DFT results

r²SCAN+rVV10 predicts that RbTaOBr2Cl2 (C2) has a hole mass (along b) of 0.64 m_e, a hole mass (along a) of 2.6 m_e and a hole mass (normal to the ab plane) of 10 m_e. r2SCAN meta-GGA gives Nb2Co3Ir3 (Pm) a mean Bader basin volume (Nb) of 11.8 Å³, a mean Bader basin volume (Co) of 11.3 Å³ and a mean Bader basin volume (Ir) of 17.4 Å³. r2SCAN meta-GGA predicts that Cs2KInH6 (Fm-3m) has an electron density of states mass of 0.37 m_e, an effective density of conduction states at 300 K of 5.7e+18 per cm³, a distance to the next conduction band of 3.42 eV, a hole mass of 8.3 m_e, a hole density of states mass of 21 m_e and an effective density of valence states at 300 K of 2.3e+21 per cm³. r²SCAN+rVV10 predicts that C6H9IS3 (P-1) has an energy above hull of 192 meV/atom, a cohesive energy of 4.06 eV/atom, a density of 1.98 g/cm³ and a formation energy with spin-orbit coupling of 0.041 eV/atom. r2SCAN meta-GGA predicts that HfZr3Bi2P2 (P3m1) has a reflectance (450 nm) of 45 %, a reflectance (550 nm) of 47 %, a reflectance (633 nm) of 48 % and a reflectance (650 nm) of 48 %. r2SCAN meta-GGA predicts that Y4GeAs2 (I-42d) has a nearest neighbours (Y–As) of 2.87 Å and a nearest neighbours (Y–Ge) of 2.88 Å. r2SCAN meta-GGA gives Ba2Sr8Mg (P4/mmm) a mean Bader basin volume (Ba) of 51.7 Å³, a mean Bader basin volume (Sr) of 54.1 Å³ and a mean Bader basin volume (Mg) of 81.1 Å³. r2SCAN meta-GGA predicts that ScNi2Pt (P4/mmm) has a sizes of spin moments (with spin-orbit coupling, Ni) of 0.41 μB and a net spin moment (with spin-orbit coupling) of 0.66 μB per formula unit. r²SCAN+U gives Mn5(AsO4)3Cl (P63/m) a nearest neighbours (As–O) of 1.67 Å, a nearest neighbours (Mn–O) of 2.12 Å and a nearest neighbours (Mn–Cl) of 2.55 Å. r2SCAN meta-GGA predicts that La7Ge3 (P6_3mc) has an electrons per atom (filled shells, Ge 4p) of 3.0 and a band centre from the Fermi level (filled shells, Ge 4p) of -1.78 eV. r2SCAN meta-GGA gives cubic potassium hexahydridosilicate (Fm-3m) an energy above hull of 0.0 meV/atom, a cohesive energy of 2.52 eV/atom and a density of 1.60 g/cm³. r2SCAN meta-GGA predicts that LaAsS (Pnma) has a mean Bader basin volume (La) of 20.7 Å³, a mean Bader basin volume (As) of 25.1 Å³ and a mean Bader basin volume (S) of 27.1 Å³. r²SCAN+rVV10 predicts that CsRbMoSeS2 (C2/m) has a calculated least direct gap of 0.58 eV. r2SCAN meta-GGA predicts that Zr2Ta3Mo (R-3m) has a quadrupole coupling size (Ta) of 828 MHz, a highest NQR line (Ta) of 177 MHz, a field gradient Vzz (Mo) of 10.2 ×10²¹ V/m², a field gradient's asymmetry (Mo) of 0.00, a quadrupole coupling size (Mo) of 5.41 MHz and a highest NQR line (Mo) of 1.62 MHz. r²SCAN+rVV10 predicts that InH4F (C2/c) has a nearest neighbours (H–H) of 0.74 Å and a nearest neighbours (In–F) of 2.16 Å. r2SCAN meta-GGA predicts that Li4Pu3ZrS8 (R-3m) has a calculated band gap of 0.00 eV.